Simulation summary

Crystal & Space group & System & Theory & Remark & Result \\
\hline
Cu$_2$O(100) surface bearing 5.6 bridging OH groups per nm², representing the native oxide of copper & - & reaction Ru(EtCp)2 → C14H17Ru* + H* (by C-H scission, and then H2O leaves to the gas; Ru(EtCp)2 = bis(ethylcyclopentadienyl)ruthenium) at a full inhibitor layer of (dimethylamino)trimethylsilane (bound by SiMe3(NMe2) + H* → SiC3H9* + C2H7N; 2.8 per nm²), surface cell area 1.43 nm² & HSE06-D3(BJ)//r²SCAN+rVV10 & not checked against measurements; a higher saddle may lie on the way; a surface atom is drawn up, over an unknown barrier; an unconfirmed saddle & apparent activation energy relative to the separated reactants 2.43 eV; activation barrier relative to the adsorbed state 3.19 eV; change in transition-state energy on inhibition, inhibited minus uninhibited, most favourable site on each surface 1.98 eV \\
w-GaN:La with La at 25% of cation sites & - & stress-free, single Ga$_{36}$La$_{12}$N$_{48}$ special quasirandom structure, lowest-barrier path found without constraints for polarization reversal in 48 formula units & HSE06 on r²SCAN+rVV10 geometries & - & calculated electronic band gap (at the transition state) 2.33 eV \\
Pca2₁ HfO$_2$ with 3.12% Y on cation sites and 1.56% F on anion sites & - & stress-free boundary conditions, one quasirandom Hf$_{31}$YO$_{63}$F simulation cell, whole-cell polarization switching that swaps polar and spacer layers & DFT (LDA) & not checked against measurements & energy of the switched state relative to the initial state, with the dopant sites unchanged 17.0 meV per formula unit; P$_s$ = ΔP/2 along the c axis 55.4 μC/cm2 \\
gaseous RhF5 & - & name: rhodium pentafluoride & PBE0-D3(BJ)//ωB97X-D3(BJ) & not checked against measurements & IP_vert 12.78 eV; adiabatic ionisation energy 12.60 eV; E(neutral) − E(anion) with both at the neutral equilibrium geometry 5.18 eV; adiabatic EA 5.63 eV; negative-ion vertical detachment energy 5.90 eV \\
InGaZnO4 & P2/m & Cr on Ga's site, Ga and Zn ordered in rows, charge +1, spin 1, about Cs symmetry, nucleus: O with 1 Cr at 1.81 Å, 1 Ga at 1.95 Å and 1 Zn at 2.06 Å, 1.81 Å from the atom with the most spin, mean of 2 alike & DD-PBE0 on HSE06 geometries & - & isotropic ¹⁷O HFCC 1.97 MHz; ¹⁷O axial hyperfine parameter b with A∥ = a + 2b -5.36 MHz; ¹⁷O quadrupole coupling constant 6.14 MHz; Voronoi spin population of the atom 0.009 electrons \\
Ir(CH$_2$CHCH$_2$)$_3$* → Ir(CH$_2$CHCH$_2$)$_2$* + CH$_2$CHCH$_2$* on Al/Ir-terminated IrAl(110) & - & - & harmonic transition-state theory on optB88-vdW//rev-vdW-DF2 & the same calculation in rev-vdW-DF2 missed its lab check on barriers; a bond is so stretched that an adsorbate may be little more than its pieces; only an estimate, as no saddle converged & log10 of the reverse rate coefficient in s⁻¹ per surface site at 300 °C, for unit coverages of the reacting species -14.9 \\
the second transition state in the aqueous cleavage of the Sn-O bond of Sn(CH3)(OH)2-OSn(OH)2CH3 (a cluster model of a tin-oxo resist) by NH3 & - & 3 further explicit waters, etchant at 1 mol/L, a path on which the metal first binds the new group; at this point: 2 H transfers & B3LYP-D4/C-PCM & - & internuclear distance of the scissile Sn–O bond to the leaving group 2.158 Å; unsigned wavenumber of the imaginary mode 400 cm^-1 \\
clean monoclinic HfO$_2$($\bar{1}$11) surface & - & O atom (in HO2; bonded to H and O, and to Hf of the surface) of reacted H2O2 (split into HO2 (on Hf) and H (on O)), θ = 0.76 nm⁻² & r²SCAN on r²SCAN+rVV10 geometries & other products may be lower; less sure, as electrons probably drifted into a level that the hole pulls down & net Bader charge of the core-ionized oxygen atom, core-hole charge included -0.52 e; extra electrons in the adsorbate's Bader volumes with the core hole relative to the ground state (overestimate of charge transfer) 0.40 \\
SiC (silicon carbide) & P6$_3$mc & Li occupying an interstitial site at a (5,3)-type triple Shockley fault lying in the (0001) plane, 4H polytype, Zhdanov notation read toward the Si face, charge state +1, relative to its most stable bulk site on the lower-energy side of the polar fault & PBEsol on rescaled r²SCAN geometries (VASP) & not checked against measurements; uncertain by about 0.01 eV from the potential step across the fault & relative defect energy ΔE at a site neighbouring 4 C, 2.2 Å from the fault mid-plane on the anion-face side 0.128 eV; relative defect energy ΔE at a site neighbouring 4 C, 4.7 Å from the fault mid-plane on the anion-face side 0.064 eV \\
amorphous mixed oxide of indium, gallium and zinc in the atomic proportions 3:1:1 & - & O atom (neighbours Ga at 1.82 Å (which has 5 O), Zn at 1.93 Å (4 O), In at 2.11 Å (5 O); 2.78 Å from the defect) at an O vacancy (charge +2; the missing O was bonded to 2 In and 1 Zn; nearest metals In at 2.6 Å, In at 2.6 Å, Zn at 2.9 Å, Ga at 3.1 Å and In at 3.5 Å) & r²SCAN with half a core hole & such values missed their lab check; a learned potential made the glass; includes a lasting rearrangement of the glass & chemical shift of the O K absorption edge onset vs. the same atom with the defect absent -0.78 eV; O K-edge XANES centroid shift (same atom, with defect minus without) 0.17 eV \\
one molecule of NH$_3$ on a pristine free-standing double layer of hexagonal SiO$_2$ & - & - & RPBE-D3(0) on r²SCAN+rVV10 geometries & r2SCAN+rVV10 missed its lab check on the few such cases measured & physical adsorption energy (negative = energetically favorable) -0.122 eV; adsorption energy in the well inside the pore (vs. free gas, negative if bound) -0.031 eV \\
single oxygen vacancy near the interface between (100)-oriented orthorhombic Hf$_{0.5}$Zr$_{0.5}$O$_2$ and the amorphous SiO$_2$ beneath it & - & at a depth of 3.0 Å in amorphous SiO$_2$ from interface 1, 2-fold coordinated by Si & DFT-HSE06 & one site in one model; a metastable level; this method missed its lab check; includes rebonding & vertical level above valence band of orthorhombic Hf0.5Zr0.5O2 (charge +1 to +2) 0.52 eV; reorganisation energy released in charge state +2 after vertical charge transition from +1 2.31 eV; configuration-coordinate difference ΔQ between the +2 and +1 charge states 8.5 amu^½ Å \\
V_Si at the Pd-terminated (10$\bar{1}$1) surface of Fe$_2$P-type Pd$_2$Si & - & bulk-truncated surface, most stable termination & PBEsol + transition-state theory with r²SCAN vibrations & the same calculation in r2SCAN missed its lab check on pure metals' adatoms; the vibrations may not be converged with the k-points; a lower path may exist; a lower form of the defect may exist; the crystal distorts easily, so it may depend on the cell; may be far off, as the crystal is nearly unstable & decimal logarithm of the defect diffusivity in cm²/s for surface migration across [010] at 300 °C -16.5; log10(δD_s / cm³ s⁻¹) at 100 °C across [010], stoichiometric crystal -38.5; log10(δD_s / cm³ s⁻¹) at 300 °C across [010], stoichiometric crystal -28.1; log10(δD_s / cm³ s⁻¹) at 400 °C across [010], stoichiometric crystal -25.2 \\
AB-type thermal ALD of Mo on Mo(110) (A = MoHCp(CO)3, B = HCOOH) & - & doses: 10 Pa for 2 s then 100 Pa for 10 s, with 5 s purges & a mean-field microkinetic model on optB88-vdW//rev-vdW-DF2 (worse than guessing on published processes) & this model missed its lab check; the model has no sink for the precursor's carbon, so any that stays limits growth; saturation is unsure, as dense layers rebuild the surface; no growth of Mo, with solid MoO2 favoured; that may be false, as this functional puts deposition too far uphill & net areal density of Mo atoms added per cycle at 200 °C 0.017 atoms/nm² \\
overlayer of Br atoms on the mixed Si/Ti termination of C54-type TiSi$_2$(131) (axes chosen so that a < b < c) & - & supercell area of 1.11 nm² & rev-vdW-DF2 & - & Φ at 8.1 adsorbates per nm² 5.34 eV; Δq$_{Bader}$ per adsorbate (mean, negative for electron gain) at 8.1 nm⁻² -0.52 e; Φ at 9.0 adsorbates per nm² 5.41 eV; Δq$_{Bader}$ per adsorbate (mean, negative for electron gain) at 9.0 nm⁻² -0.50 e \\
adsorbed CHC on the (0001) surface of ruthenium & - & supercell area of 1.02 nm² & r²SCAN+rVV10//rev-vdW-DF2 & at best metastable in rev-vdW-DF2 & ΔE$_f$ per adsorbate at 9.8 nm^-2 vs. CH$_4$(g) and H$_2$(g), mean 3.42 eV \\
hydroxylated α-Al$_2$O$_3$(0001) (15.3 nm⁻² bridging OH) with 5.1 nm⁻² of the OH exchanged for Br & - & removal of one surface atom as AlBr3(g), 1.37 nm² supercell & RPBE//r²SCAN+rVV10 & not checked against measurements; a rebuilt layer, which a real surface needn't reach; an upper bound & E$_{removal}$ (easiest site found, any ligands from the surface) 1.52 eV \\
acetic acid adsorbed on bare CoSi2(111), ending in a Si-Co-Si trilayer & - & coverage 0.91 per nm², reacted: split into C2H3O (on Co and Si) and OH (on Si), 1 C-O bond opened & vdW-DF2 & not checked against measurements; other products may be lower & reactive adsorption energy from the gas (negative if exothermic) -1.02 eV \\
gas-phase ion-pair process e⁻ + SnH(NH$_2$)$_3$ → SnH(NH$_2$)$_2$⁺ + NH$_2$⁻ + e⁻ & - & - & r²SCAN-D4//ωB97X-D3(BJ) & not checked against measurements & thermochemical onset at 0 K 9.09 eV \\
gas-phase dissociation TeH(SMe)⁺ → Te(SMe)⁺ + H & - & - & ωB97M-V//ωB97X-D3(BJ) & not checked against measurements; a ground state's spin is unsure & energy of dissociation at 0 K 2.65 eV \\
gaseous MoCl4(OMe)⁻ & - & triplet, anion of: tetrachloro(methoxo)molybdenum & B2GP-PLYP-D3(BJ)//ωB97X-D3(BJ) & the singlet is spin-contaminated, so the true gap is probably about twice this & E(singlet) − E(triplet) 0.37 eV \\
the gas-phase ligand exchange Ir(acac)(CO)2 + Si2H6 → IrH(CO)2 + CH3C(O)CHC(CH3)OSiH2SiH3 & - & acac: acetylacetonate & ωB97M-V//ωB97X-D3(BJ) & not checked against measurements & ΔH$_{rxn}$ at 298 K 148.1 kJ/mol; Gibbs free energy of reaction at 100 °C and 1 bar 131.1 kJ/mol; Gibbs free energy of reaction at 200 °C and 1 bar 126.4 kJ/mol; Gibbs free energy of reaction at 300 °C and 1 bar 121.7 kJ/mol; Gibbs free energy of reaction at 400 °C and 1 bar 117.0 kJ/mol \\
gas-phase reaction MoOF4 + SiH(OSiH3)3 → Mo(Si(OSiH3)3)(OH)F4 & - & second reactant: a molecular model of a hydride; surface modeled: silica & PBE0-D3(BJ)//ωB97X-D3(BJ) & not checked against measurements & ΔH‡ (298 K, singlet path, vs. separated reactants) 205.0 kJ/mol \\
cleavage of SiH$_3$SiH$_2$SiH$_2$* into SiH$_2$SiH$_2$* and SiH$_3$* on δ-Ni$_2$Si(100) terminated by Ni (axis convention b < a < c) & - & - & rev-vdW-DF2 & an earlier saddle may be higher & breaking Si–Si bond length in the transition state 3.46 Å; absolute value of the transition-state imaginary frequency, frozen slab 438 cm^-1; net QTAIM charge on the adsorbate in the transition state 0.29 e; zero-point energy correction to the forward activation energy -0.03 eV \\
Si dangling-bond center with three Si-O back bonds near the interface of nitrided SiO$_2$ on (001)-oriented Si & - & 5.8 Å into the amorphous SiO2 from interface 1, total charge 0, reaction: Si-H → bare Si + H on a nearby anion & DFT-r2SCAN & one path at one site in one model; the same calculation in HSE06 missed its lab check & forward activation energy 3.63 eV; barrier height for the reverse reaction 1.03 eV; energy of reaction (final minus initial state) 2.60 eV \\
gas-phase dissociative ionization e⁻ + PhNHMe → C7H8N⁺ (SMILES C[N]c1ccccc1) + H + 2 e⁻ & - & parent molecule: N-methylaniline & B2GP-PLYP-D3(BJ)//ωB97X-D3(BJ) & this method's mean absolute error is over its lab check's limit & thermochemical onset at 0 K 11.28 eV \\
the reactant complex of the gas-phase ligand exchange PtCl2(CO)2 + BH3 → PtHCl(CO)2 + BH2Cl & - & singlet & PBE0-D3(BJ)//ωB97X-D3(BJ) & not checked against measurements & ΔH(298 K) relative to separated reactants -44.0 kJ/mol \\
InGaZnO4 (R3m) with Nb on 6.25% of the Zn sites (7.7×10²⁰ cm⁻³) & - & crystal with Ga and Zn in separate layers, periodic array of neutral dopants, at the undoped r2SCAN lattice, no spin-orbit coupling & TASK on r²SCAN geometries & not checked against measurements; dopant states pin the Fermi level, so the carrier count is an estimate & fraction of the conduction band edge state on niobium 0.3 %; CB edge exchange splitting (minority spin minus majority spin) 0.031 eV \\
a-Ta$_2$O$_5$ with an OH site density of 4.7 sites/nm² & - & HfCl4 adsorbed on a full inhibitor layer of acetic acid (bound by AcOH + OH* → C2H3O2* + H2O; 3.9 per nm²), less one molecule per cell,, surface cell area 1.27 nm² & r²SCAN+rVV10 & not checked against measurements; one patch of a glass that a learned potential made; the slab has a lower form & non-dissociative adsorption energy (negative if bound) -2.04 eV \\
Ti(CH3CH(CH3)O)3(NH) adsorbed on N/Ti-terminated TiN(100) & - & - & optB88-vdW//rev-vdW-DF2 & the same calculation in rev-vdW-DF2 missed its lab check & formation energy with Ti(s), CH$_4$(g), H$_2$O(g), NH$_3$(g) and H$_2$(g) as reference species -1.27 eV \\
gaseous GeH2(iPr) & - & name: dihydrido(isopropyl)germanium & ωB97M-V//ωB97X-D3(BJ) & - & Ge 4p AO contribution to the ionized MO (vertical ionization) 73 %; H 1s AO contribution to the ionized MO (vertical ionization) 9 %; Ge 4s AO contribution to the ionized MO (vertical ionization) 8 %; C 2p AO contribution to the ionized MO (vertical ionization) 6 %; root-mean-square radius of the orbital emptied on vertical ionisation 1.7 Å \\
La7Ni3 & P63mc & r2SCAN structure & PBEsol + Boltzmann transport with a constant mean free path & not checked against measurements & Δρ$_⊥$/ρ$_0$ (orbital, averaged over three axes, Bλ = 100 T·nm) 6.0 %; Δρ$_⊥$/ρ$_0$ (orbital, averaged over three axes, Bλ = 1000 T·nm) 130 %; relative resistivity change from orbital motion in a longitudinal magnetic field, averaged over three axes at Bℓ = 100 T nm 2.7 %; relative resistivity change from orbital motion in a longitudinal magnetic field, averaged over three axes at Bℓ = 1000 T nm 36 % \\